Simulation summary

DFT (r2SCAN) predicts that a Hf-on-Y substitution in Y<sub>2</sub>AsSb in R-3m, No. 166 (substitution level 1/14) has a D(E) averaged from about 0.4 eV below to about 0.4 eV above E<sub>F</sub> of 0.153 states/eV per atom.
rev-vdW-DF2 gives Hg substituting for In in InSb3SeTe5 in R3m (1 in 4) a D(E) averaged from about 0.4 eV below to about 0.4 eV above E<sub>F</sub> of 0.237 states/eV per atom.
DFT-LDA predicts that SbAsP6 in Pm has a D(E) averaged from about 0.4 eV below to about 0.4 eV above E<sub>F</sub> of 0.213 states/eV per atom.
MGGAC predicts that a Fe-on-Mo substitution in WMoRuNi in Pmm2, No. 25 (substitution level 1/8) has a D(E) averaged from about 0.4 eV below to about 0.4 eV above E<sub>F</sub> of 0.935 states/eV per atom.
hybrid DFT (HSE06) predicts that Sn substituting for Ge in Cu2Sb-type MnAlGe in P4/nmm (12.5% Sn) has a D(E) averaged from about 0.4 eV below to about 0.4 eV above E<sub>F</sub> of 0.296 states/eV per atom, a spin polarisation in the vicinity of the Fermi level of -15.95 %, a total spin moment m<sub>s</sub> of the cell of 28.88 Bohr magnetons and a largest atomic spin magnetic moment of 3.902 Bohr magnetons.
optPBE-vdW predicts that ScNi2P2 in P-3m1 has a D(E) averaged from about 0.4 eV below to about 0.4 eV above E<sub>F</sub> of 0.718 states/eV per atom.
DFT (PBEsol) predicts that D03 Mn<sub>3</sub>Si (remark: doubtful) has a D(E) averaged from about 0.4 eV below to about 0.4 eV above E<sub>F</sub> of 0.955 states/eV per atom, a spin polarisation in the vicinity of the Fermi level of 66.13 % and a largest atomic spin magnetic moment of 2.190 Bohr magnetons. In experiments on it, the ordered moment is 1.72 μB (DO3, for Mn, B site).
DFT-LDA predicts that a neutral Ge-on-C antisite defect (site 2 of 3) in Ge<sub>4</sub>Si<sub>5</sub>C<sub>3</sub> in P3m1, No. 156 (simulation box of 36 atoms) has a D(E) averaged from about 0.4 eV below to about 0.4 eV above E<sub>F</sub> of 0.161 states/eV per atom.
BEEF-vdW predicts that a Zn-on-Sn substitution (site 3 of 3) in Mg<sub>6</sub>Sn<sub>5</sub>Bi in C2/m, No. 12 (substitution level 1/10) has a D(E) averaged from about 0.4 eV below to about 0.4 eV above E<sub>F</sub> of 0.401 states/eV per atom.
DFT (r2SCAN) predicts that neutral interstitial O in cubic perovskite SrFeO<sub>3</sub> (simulation box of 35 atoms) has a D(E) averaged from about 0.4 eV below to about 0.4 eV above E<sub>F</sub> of 0.178 states/eV per atom, a spin polarisation in the vicinity of the Fermi level of -2.90 %, a total spin moment m<sub>s</sub> of the cell of 27.14 Bohr magnetons and a largest atomic spin magnetic moment of 3.343 Bohr magnetons.
HISS gives an O-on-N substitution in Y<sub>4</sub>N<sub>3</sub> in Pm-3m, No. 221 (substitution level 1/24) (remark: doubtful) a D(E) averaged from about 0.4 eV below to about 0.4 eV above E<sub>F</sub> of 0.305 states/eV per atom.
GFN1-xTB (tight binding) gives an As-on-S substitution (site 3 of 7) in TaMo<sub>3</sub>S<sub>7</sub>Se in P3m1, No. 156 (substitution level 1/28) (remark: doubtful: it relaxed to a cell whose proportions differ from the given one's by over 8%) a D(E) averaged from about 0.4 eV below to about 0.4 eV above E<sub>F</sub> of 0.266 states/eV per atom.
DFT (PBEsol) gives substitutional niobium on the uranium site (Nb_U) in tetragonal uranium iron phosphide UFe₂P₂ in I4/mmm (1 of 5 replaced) a D(E) averaged from about 0.4 eV below to about 0.4 eV above E<sub>F</sub> of 1.288 states/eV per atom, a total spin moment m<sub>s</sub> of the cell of 0.007 Bohr magnetons and a largest atomic spin magnetic moment of 0.001 Bohr magnetons.
vdW-DF-cx gives IrGa2 in P-62m a D(E) averaged from about 0.4 eV below to about 0.4 eV above E<sub>F</sub> of 0.319 states/eV per atom.
DFT (PBEsol) gives a neutral Zr-on-Sn antisite defect in Zr<sub>5</sub>AlSn<sub>2</sub> in C2/c, No. 15 (simulation box of 32 atoms) a D(E) averaged from about 0.4 eV below to about 0.4 eV above E<sub>F</sub> of 0.980 states/eV per atom.
DFT (PBEsol) gives a P-on-Sb substitution in CuSbF<sub>6</sub> in Fm-3m, No. 225 (substitution level 1/4) a D(E) averaged from about 0.4 eV below to about 0.4 eV above E<sub>F</sub> of 0.227 states/eV per atom, a spin polarisation in the vicinity of the Fermi level of -43.16 %, a total spin moment m<sub>s</sub> of the cell of 0.785 Bohr magnetons and a largest atomic spin magnetic moment of 0.233 Bohr magnetons.
DFT (r2SCAN) predicts that a neutral Ca-on-La antisite defect in BaCa<sub>2</sub>LaNi in P4/mmm, No. 123 (simulation box of 30 atoms) has a D(E) averaged from about 0.4 eV below to about 0.4 eV above E<sub>F</sub> of 0.895 states/eV per atom.
HISS gives a Mn-on-Ti substitution (site 2 of 3) in Ti<sub>3</sub>TaGa<sub>2</sub>N<sub>2</sub> in P3m1, No. 156 (substitution level 1/12) (remark: doubtful: the cell isn't fully relaxed) a D(E) averaged from about 0.4 eV below to about 0.4 eV above E<sub>F</sub> of 0.290 states/eV per atom, a spin polarisation in the vicinity of the Fermi level of -10.31 %, a total spin moment m<sub>s</sub> of the cell of 2.675 Bohr magnetons and a largest atomic spin magnetic moment of 4.046 Bohr magnetons.
hybrid DFT (HSE06) gives a neutral N vacancy (site 5 of 6) in Zr2Ti3CrN6 in Amm2 (24-atom cell) a D(E) averaged from about 0.4 eV below to about 0.4 eV above E<sub>F</sub> of 0.269 states/eV per atom, a spin polarisation in the vicinity of the Fermi level of -10.26 %, a total spin moment m<sub>s</sub> of the cell of 6.594 Bohr magnetons and a largest atomic spin magnetic moment of 3.035 Bohr magnetons.
DFT-LDA gives Y<sub>2</sub>Ni<sub>4</sub>AlSi<sub>3</sub> in C222, No. 21 a D(E) averaged from about 0.4 eV below to about 0.4 eV above E<sub>F</sub> of 0.596 states/eV per atom.
r2SCAN-L predicts that a P-on-O substitution (next to 6 La) in La<sub>3</sub>CdO<sub>4</sub> in Pm-3m, No. 221 (25% P-doped) has a D(E) averaged from about 0.4 eV below to about 0.4 eV above E<sub>F</sub> of 0.372 states/eV per atom.
PBEsol+SOC gives SrAu<sub>2</sub>Zn<sub>2</sub> in I4/mmm, No. 139 a D(E) averaged from about 0.4 eV below to about 0.4 eV above E<sub>F</sub> of 0.410 states/eV per atom.
r2SCAN+D3(BJ)-ATM predicts that a neutral vacancy on the vanadium sublattice (site 4 of 4) in V<sub>8</sub>GaC<sub>4</sub> in P-1, No. 2 (simulation box of 26 atoms) has a D(E) averaged from about 0.4 eV below to about 0.4 eV above E<sub>F</sub> of 0.664 states/eV per atom.
optB88-vdW predicts that RbPd<sub>2</sub>F<sub>5</sub> in Imma, No. 74 has a D(E) averaged from about 0.4 eV below to about 0.4 eV above E<sub>F</sub> of 0.558 states/eV per atom.
DFT (r2SCAN) predicts that a Pt-on-Pd substitution in PdCoO<sub>2</sub> delafossite (25% Pt-doped) has a D(E) averaged from about 0.4 eV below to about 0.4 eV above E<sub>F</sub> of 0.176 states/eV per atom.
WC gives BaCo<sub>2</sub>P<sub>4</sub> in I4/mmm, No. 139 a D(E) averaged from about 0.4 eV below to about 0.4 eV above E<sub>F</sub> of 0.607 states/eV per atom.
DFT (r2SCAN) predicts that CaTi2O4 in Cmcm has a D(E) averaged from about 0.4 eV below to about 0.4 eV above E<sub>F</sub> of 0.422 states/eV per atom.
TM gives IrGe<sub>4</sub> in P3<sub>1</sub>21, No. 152 a D(E) averaged from about 0.4 eV below to about 0.4 eV above E<sub>F</sub> of 0.237 states/eV per atom.
hybrid DFT (HSE06) predicts that a Bi-on-Sb substitution in Ba<sub>2</sub>Mg<sub>4</sub>Sn<sub>3</sub>Sb in P-4m2, No. 115 (substitution level 1/4) (remark: doubtful) has a D(E) averaged from about 0.4 eV below to about 0.4 eV above E<sub>F</sub> of 0.193 states/eV per atom.
r2SCAN+SOC predicts that MgLaPtGe<sub>2</sub> in I-4m2, No. 119 has a D(E) averaged from about 0.4 eV below to about 0.4 eV above E<sub>F</sub> of 0.250 states/eV per atom.
hybrid DFT (HSE06) gives an O-on-N substitution (site 2 of 6) in Zr<sub>4</sub>TiNbN<sub>6</sub> in P3m1, No. 156 (substitution level 1/24) (remark: doubtful: the cells may differ in a second way, such as a distortion that only some of them made, so their differences needn't come from the stated change) a D(E) averaged from about 0.4 eV below to about 0.4 eV above E<sub>F</sub> of 0.300 states/eV per atom.
DFT (r2SCAN) gives a neutral Ta interstitial in Ta2NbMoSe8 in Imm2 (24-atom cell) (remark: doubtful: the cells may differ in a second way, such as a distortion that only some of them made, so their differences needn't come from the stated change) a D(E) averaged from about 0.4 eV below to about 0.4 eV above E<sub>F</sub> of 0.412 states/eV per atom.